First-principles data

According to DFT (LDA), Sc4P2SbAsO16 (space group Immm) (remark: doubtful: it includes the strain energy of another functional's geometry) has an enthalpy of mixing ΔH_mix from the Cmmm end members Sc2PSbO8 and Sc2PAsO8 of 3.480 meV/atom.